Computed values

Compound	Symmetry	Theory	H 1s electron count per atom (filled states)	Occupied H 1s band center relative to the valence band maximum [eV]	I 5p electron count per atom (filled states)	Occupied I 5p band center relative to the valence band maximum [eV]
triclinic C12H12CdI2N6	#2	r2SCAN+rVV10	0.6	-5.75	5.6	-1.37